DFT results

r2SCAN meta-GGA gives the Ca5Ga2N4(001) surface in Cmce (outermost layer half a layer of Ca, subsurface CaN) a γ_surf of 1.0 J m-2.
r2SCAN meta-GGA predicts that the Ba2WO3F4(010) surface in Cc (outermost layer BaO, subsurface F) has a γ_surf of 0.5 J m-2.
r2SCAN meta-GGA gives the LaIrIn2(001) surface in Cmcm (outermost layer In, subsurface LaIr) a γ_surf of 1.1 J m-2.
r2SCAN meta-GGA predicts that the GdFe2Si2(101) surface in I4/mmm (outermost layer half a layer of Gd, subsurface Fe) has a γ_surf of 2.0 J m-2.
r2SCAN meta-GGA gives the MgPdSi(100) surface in P21/c (outermost layer MgSi, subsurface Pd) a γ_surf of 1.1 J m-2.
r2SCAN meta-GGA gives the SrZr(PO4)2(011) surface in P-1 (outermost layer O, subsurface 2 O) a γ_surf of 0.7 J m-2.
r2SCAN meta-GGA gives the RuIr3O8(101) surface in Immm (outermost layer half a layer of Ru, subsurface O) a γ_surf of 2.3 J m-2.
r2SCAN meta-GGA gives the (001) surface of Tm2Al3Si2 in C2/m (ending in half a plane of Al over Al and Tm) a γ_surf of 1.2 J m-2.
r2SCAN meta-GGA predicts that the (111) surface of Ce3Tl5 in Cmcm (ending in Tl over Tl and Ce) has a γ_surf of 0.8 J m-2.
r2SCAN meta-GGA predicts that the MnNi5(131) surface in Cmmm (outermost layer MnNi5, subsurface MnNi5) has a γ_surf of 2.1 J m-2.
r2SCAN meta-GGA predicts that the NbRhGe(001) surface in Pnma (outermost layer Rh, subsurface Ge) has a γ_surf of 2.4 J m-2.
r2SCAN meta-GGA predicts that the YZr4N4(100) surface in I4/m (outermost layer half a layer of Y, subsurface ZrN) has a γ_surf of 1.9 J m-2.